Simulation summary

According to HSE06 on r2SCAN geometries, hydrogen interstitial at the I_2 intrinsic stacking fault on the (0001) plane in ZnO (P6_3mc) (charge +1) (remark: not checked against measurements) has a minimum segregation energy over sites in the planar fault, for the side of the polar fault on which the defect has the lower energy, negative if bound to the fault of -0.005 eV and a minimum segregation energy over sites near the planar fault, for the side of the polar fault on which the defect has the lower energy, negative if bound to the fault of -0.026 eV. According to DFT-r2SCAN, Ca on Al's site at the intrinsic stacking fault on (111) in AlAs (F-43m) (charge -1) (remark: not checked against measurements) has a dopant segregation energy at the site closest to the fault plane, taken from the side of the polar fault with the lower dopant energy, negative values meaning segregation is favored of -0.132 eV. According to DFT-r2SCAN, Co_Zn at the (111) CTB in ZnTe (F-43m) (a rotation twin, charge 0) (remark: not checked against measurements) has an E_seg at the site nearest the fault plane, negative for binding of 0.018 eV, a minimum segregation energy among sites near the fault, negative if attractive of 0.001 eV and a change in fault energy per 1% of sites, estimated for a dilute random solid solution of 0.2 mJ/m². At the BEEF-vdW on rescaled rev-vdW-DF2 geometries level, Cu occupying a single Si vacancy 0.6 Å below the δ-Ni2Si(100) surface with Ni termination (axes b < a < c) (remark: the same calculation in rev-vdW-DF2 missed its lab check on pure metals) shows an impurity segregation energy, E(this site) − E(same site type 3.5 Å deep) of 0.22 eV. At the RPBE on r2SCAN geometries level, Hf_Sc at the (111) CTB in ScAl3 (Pm-3m) (remark: not checked against measurements; the reference site may not be converged) shows an E_seg at the site nearest the fault plane, negative for binding of 0.053 eV and a minimum segregation energy among sites near the fault, negative if attractive of 0.040 eV. At the HSE06 on r2SCAN geometries level, Si on N's site at the prismatic stacking fault on (11-20) in AlN (P63mc) (with a shift of 1/2[1-101], charge -1) (remark: not checked against measurements) shows an E_seg at the site nearest the fault plane, negative for binding of -1.206 eV. According to RPBE on r2SCAN geometries, Re replacing Ti at the I_2 fault, (0001) plane, in Ti (P6_3/mmc) (remark: not checked against measurements; a lower structure may be missing) has an E_seg at the site nearest the fault plane, negative for binding of -0.129 eV. At the PBEsol on r2SCAN geometries level, Se replacing Ir at the peak of the γ-surface path for a 1/6[11-2] displacement on (111) in Ir (Fm-3m) (remark: not checked against measurements) shows an E_seg at the site nearest the fault plane, negative for binding of -0.502 eV. According to PBEsol on r2SCAN geometries, Cd replacing Ga at the I_2 fault, (0001) plane, in GaN (P6_3mc) (charge -1) (remark: not checked against measurements) has a dopant segregation energy at the site closest to the fault plane, taken from the side of the polar fault with the lower dopant energy, negative values meaning segregation is favored of 0.080 eV and a minimum segregation energy over sites near the planar fault, for the side of the polar fault on which the defect has the lower energy, negative if bound to the fault of 0.019 eV. At the PBEsol on rescaled r2SCAN geometries (VASP) level, Sb on Ga's site at the antiphase boundary on (110) in GaP (F-43m) (after sliding sideways from the ideal structure, charge 0) (remark: not checked against measurements; the reference site may not be converged) shows an E_seg at the site nearest the fault plane, negative for binding of -0.701 eV. At the RPBE on r2SCAN geometries level, Zr dopant at an Ti lattice site, cation-plane coherent TB on (111), in TiN (Fm-3m) (remark: not checked against measurements) shows an E_seg at the site nearest the fault plane, negative for binding of -0.306 eV. According to PBEsol on rescaled r2SCAN geometries (VASP), substitutional As on the Si site at the (5,3) triple Shockley stacking fault on the (0001) plane in SiC (P6_3mc) (4H polytype, Zhdanov numbers counted towards the Si face, charge +1) (remark: not checked against measurements; uncertain by about 0.01 eV from the potential step across the fault) has an energy change on moving the guest from a bulk cubic site on its lower-energy side of the polar fault to the site nearest the fault plane (negative if bound) of 0.152 eV and an energy change on moving the guest from a bulk cubic site on its lower-energy side of the polar fault to the lowest-energy site near the fault (negative if bound) of 0.085 eV. At the HSE06 on r2SCAN geometries (VASP) level, nitrogen replacing arsenic at the intrinsic stacking fault on the (111) plane in InAs (F-43m) (charge 0) (remark: not checked against measurements) shows an E_seg at the site nearest the fault plane, negative for binding of -0.007 eV and a minimum segregation energy among sites near the fault, negative if attractive of -0.010 eV. According to HSE06 on r2SCAN geometries (VASP), carbon replacing aluminum at the intrinsic stacking fault on the (111) plane in AlSb (F-43m) (charge +1) (remark: not checked against measurements; uncertain by about 0.005 eV from the potential step across the fault) has a dopant segregation energy at the site closest to the fault plane, taken from the side of the polar fault with the lower dopant energy, negative values meaning segregation is favored of 0.007 eV and a minimum segregation energy over sites near the planar fault, for the side of the polar fault on which the defect has the lower energy, negative if bound to the fault of -0.020 eV. At the PBEsol on r2SCAN geometries level, Tl substituting for In at the (110) antiphase boundary in InP (F-43m) (after sliding sideways from the ideal structure, charge 0) (remark: not checked against measurements) shows an E_seg at the site nearest the fault plane, negative for binding of -0.250 eV. At the PBEsol on r2SCAN geometries level, Ru on Au's site at the top of the slip by 1/6[11-2] on (111) in Au (Fm-3m) (remark: not checked against measurements; this method finds another magnetic state) shows an E_seg at the site nearest the fault plane, negative for binding of 0.178 eV and a minimum segregation energy among sites near the fault, negative if attractive of 0.014 eV. At the DFT-r2SCAN level, Ge substituting for Ir at the (110) antiphase boundary in AlIr (Pm-3m) (with a shift of 1/2[1-11], after sliding sideways from the ideal structure) (remark: not checked against measurements) shows an E_seg at the site nearest the fault plane, negative for binding of -1.139 eV. According to r2SCAN+rVV10 on rescaled rev-vdW-DF2 geometries, Al-terminated θ-CuAl2(001) with one Cu atom 1.0 Å below the surface replaced by Si (remark: the same calculation in rev-vdW-DF2 missed its lab check on pure metals; reference state: run without spin, though it may be magnetic) has an impurity segregation energy, E(this site) − E(same site type 3.5 Å deep) of -0.28 eV. According to RPBE on r2SCAN geometries, Ge replacing Al at the peak of the γ-surface path for a 1/6[11-2] displacement on (111) in Al (Fm-3m) (remark: not checked against measurements) has an E_seg at the site nearest the fault plane, negative for binding of -0.094 eV. At the PBEsol on r2SCAN geometries level, Hf replacing Ag at the peak of the γ-surface path for a 1/6[11-2] displacement on (111) in Ag (Fm-3m) (remark: not checked against measurements) shows an E_seg at the site nearest the fault plane, negative for binding of 0.016 eV and a minimum segregation energy among sites near the fault, negative if attractive of 0.004 eV. At the PBEsol on rescaled r2SCAN geometries (VASP) level, the Pt interstitial at an extrinsic (111) SF in Si (Fd-3m) (charge 0) (remark: not checked against measurements) shows a segregation energy at the most favorable site in or next to the fault (negative if bound) of -0.184 eV. According to DFT-r2SCAN, Ga substituting for Ni at the (112) antiphase boundary in AlNi (Pm-3m) (with a shift of 1/2[11-1]) (remark: not checked against measurements) has an E_seg at the site nearest the fault plane, negative for binding of -0.960 eV. At the RPBE on rescaled rev-vdW-DF2 geometries level, one S atom filling a single Co vacancy 0.9 Å beneath the Co/Si-terminated (100) facet of CoSi (S relaxes off the site) (remark: the same calculation in rev-vdW-DF2 missed its lab check on pure metals; metastable, as the impurity lies lower away from the site) shows an impurity segregation energy, E(this site) − E(same site type 4.3 Å deep) of -4.16 eV. According to PBEsol on r2SCAN geometries, O_Te at the (111) CTB in CdTe (F-43m) (a rotation twin, charge 0) (remark: not checked against measurements) has an E_seg at the site nearest the fault plane, negative for binding of -0.015 eV. At the RPBE on r2SCAN geometries level, Ge_Mo at the (112) CTB in Mo (Im-3m) (remark: not checked against measurements) shows an E_seg at the site nearest the fault plane, negative for binding of -0.065 eV and a minimum segregation energy among sites near the fault, negative if attractive of -0.218 eV. According to RPBE on r2SCAN geometries, tellurium replacing rhodium at the intrinsic stacking fault on the (111) plane in Rh (Fm-3m) (remark: not checked against measurements) has an E_seg at the site nearest the fault plane, negative for binding of -0.087 eV. According to PBEsol on r2SCAN geometries, Fe replacing Pt at the peak of the γ-surface path for a 1/6[11-2] displacement on (111) in Pt (Fm-3m) (remark: not checked against measurements) has an E_seg at the site nearest the fault plane, negative for binding of 0.031 eV and a minimum segregation energy among sites near the fault, negative if attractive of -0.027 eV. At the r2SCAN (VASP) level, substitutional N on the Ge site at the I3 (T2) (0001) stacking fault in Ge (P6_3/mmc) (charge +1) (remark: not checked against measurements; the charge may not stay on the guest) shows an E_seg at the site nearest the fault plane, negative for binding of -0.002 eV and a minimum segregation energy among sites near the fault, negative if attractive of -0.006 eV. At the RPBE on r2SCAN geometries level, Ti replacing Ru at the peak of the γ-surface path for a 1/3[1-100] displacement on (0001) in Ru (P6_3/mmc) (remark: not checked against measurements) shows an E_seg at the site nearest the fault plane, negative for binding of -0.333 eV. At the BEEF-vdW on rescaled rev-vdW-DF2 geometries level, one Sn atom filling a single Ni vacancy 0.3 Å beneath the Ni/Si-terminated (111) facet of NiSi (axes b < a < c, Sn relaxes off the site) (remark: the same calculation in rev-vdW-DF2 missed its lab check on pure metals; metastable, as the impurity lies lower away from the site; reference state: metastable, as a structure with a displaced host atom lies over 1 eV lower) shows an impurity segregation energy, E(this site) − E(same site type 4.0 Å deep) of -3.11 eV. According to DFT-r2SCAN, Re on Nb's site at the coherent twin boundary on (112) in Nb (Im-3m) (after sliding sideways from the ideal structure) (remark: not checked against measurements) has an E_seg at the site nearest the fault plane, negative for binding of 0.255 eV and a minimum segregation energy among sites near the fault, negative if attractive of 0.061 eV. According to PBEsol on r2SCAN geometries, V substituting for Rh at the (110) antiphase boundary in AlRh (Pm-3m) (with a shift of 1/2[1-11], after sliding sideways from the ideal structure) (remark: not checked against measurements) has an E_seg at the site nearest the fault plane, negative for binding of -0.048 eV.